YBi15O24 (Pm) | r2SCAN shifted to the HSE06 gap | refractive index at 589 nm (at 9° from a): 2.44 | refractive index at 589 nm (along b): 2.47 | refractive index at 589 nm (nearly perpendicular to the ab plane): 2.47
CdGa4Sb4Se (R3m) | GW (G₀W₀@r2SCAN) | calculated band gap: 0.74 eV
YPdSi2 (Pnma) | r²SCAN | absorption of a small sphere in water (400 to 700 nm): 14 μm²/μm³ | absorption of a small sphere in water (700 to 1350 nm): 4.9 μm²/μm³
Mg11Mn2O13 (Immm) | r2SCAN+U | elastic constant (C44): 139 GPa | elastic constant (C55): 95.7 GPa | elastic constant (C66): 140 GPa
Ba2BeAs2 (Ibam) | r2SCAN+rVV10 | electron mass (along c): 0.18 m_e | electron mass (along a): 0.75 m_e | electron mass (along b): 1.0 m_e
RbEuCl3 (Pnma) | r2SCAN+rVV10 | volume: 32.1 Å³ per atom
Sb4Te2S (R-3m) | HSE | calculated band gap: 0.00 eV
Ra2AgIO6 (Fm-3m) | r²SCAN | mean electron mass: 0.30 electron masses
Mg (I4/mmm) | r²SCAN | energy of formation: 0.03 eV per atom
BaMg2Si2O7 (C2/c) | r²SCAN | electron mass (at 3° from a): 0.43 m_e | electron mass (along b): 0.44 m_e | electron mass (at 3° from the normal to the ab plane): 0.45 m_e
C10H9NO4 (P-1) | r2SCAN+rVV10 | bulk modulus: 16 GPa
NH4Zr2(PO4)3 (R3c) | r²SCAN | nearest neighbours (N–H): 1.02 Å | nearest neighbours (P–O): 1.53 Å | nearest neighbours (Zr–O): 2.07 Å
MgPdPt2O6 (Cmmm) | r²SCAN | elastic constant (C44): 25.2 GPa | elastic constant (C55): 68.5 GPa | elastic constant (C66): 105 GPa
Sr2CuAuAs2 (P-6m2) | r²SCAN | sunlight absorbed by an opaque piece: 61 % | daylight through a 10 nm film: 24 % | width of hyperbolic range: 0.00 eV | mean interband ε2 from 800 to 2500 nm: 5.8
Rb2KHoF6 (Fm-3m) | r²SCAN | density: 4.05 g/cm³
Zr4As3 (I-43d) | r²SCAN | interband ε2 (0.5 eV): 35 | interband ε2 (0.75 eV): 36 | interband ε2 (1 eV): 43 | interband ε2 (1.25 eV): 37 | interband ε2 (1.5 eV): 28 | interband ε2 (2 eV): 17